Computed values

Formula & Symmetry & Case & Theory & Computed minimum direct energy gap [eV] & lab value \\
\hline
Bi$_{3}$GaAl$_{2}$Rb$_{3}$H$_{3}$ & No. 146 & [1-100] axis strained uniaxially by +3% & DSH & 0.849 & - \\
CSe2 & Cmce & at 6 GPa & PBEsol+D3(BJ) & 0.762 & - \\
CaSr$_{2}$BN$_{3}$ & No. 123 & - & HSE06 & 1.656 & - \\
SnTe & No. 62 & - & HSE06 & 0.984 & SnTe (Fm-3m): band gap = 0.3 eV (0 K) \\
SrPbHg2O2S2 & P3m1 & - & HSE06 & 2.103 & - \\
Al$_{3}$InP$_{3}$Sb & No. 156 & lattice fixed to that of InAl$_{3}$P$_{3}$As & HSE06 & 1.125 & - \\
AlB$_{2}$N$_{3}$ & No. 115 & - & PBEsol+D3(BJ) & 3.245 & - \\
Cd$_{2}$YSbO$_{6}$ & No. 146 & - & HSE06 & 3.539 & - \\
InSrCsI$_{6}$ & No. 149 & - & M05 & 3.672 & - \\
Zn2TiO4 & Fd-3m & - & PBEsol & 3.427 & optical gap = 3.56 eV (cubic inverse spinel, direct Tauc plot, phase assigned within multiphase powder, diffuse reflectance Tauc plot) \\
Al$_{5}$P$_{4}$As & No. 119 & under 4 GPa pressure & r²SCAN & 1.903 & - \\
Na$_{2}$Cs$_{2}$SeTe & No. 99 & - & HLE17 & 3.082 & - \\